First-principles data

formula; space group; method; remark; E_mix (ref. PtAu3 and PtZn3, both P4/mmm) [meV per atom]
PtZnAu2; No. 139; r2SCAN+rVV10+SOC; doubtful: it includes the strain energy of another functional's geometry; -149.5